First-principles data

Q: What does r2SCAN molecular dynamics give for the recoil ejection of AlF from the surface of F/Al(111) at a coverage of 4.8 atoms/nm² (kick along the outward normal to the group AlF as a whole, which has 3 Al-F bonds to the surface and whose Al lies 1.63 Å below the highest atom, 0.83 nm² cell at 0 K, one trajectory after a recoil of 9.877 eV)?
A: The net restoring force F acting on the recoiling AlF at 8.36 fs is 6.42 eV/Å, the net restoring force F acting on the recoiling AlF at 19.22 fs is 6.10 eV/Å, the net restoring force F acting on the recoiling AlF at 31.78 fs is 4.23 eV/Å, the net restoring force F acting on the recoiling AlF at 54.12 fs is 0.15 eV/Å and the net restoring force F acting on the recoiling AlF at 79.72 fs is 0.26 eV/Å.